{"compound": "rhombohedral Ti5Zr2C3N4", "space_group": "R3m", "system": "+2.4% biaxial strain in the (0001) plane", "method": "GFN1-xTB (tight binding)", "remark": "doubtful: the cell isn't fully relaxed", "volume [Å³ per atom]": 10.2}
{"compound": "C6H8O4", "space_group": "P1", "system": "at 1 GPa", "method": "r2SCAN+D3(BJ)", "remark": "doubtful", "mean electron mass [electron masses]": 2.38}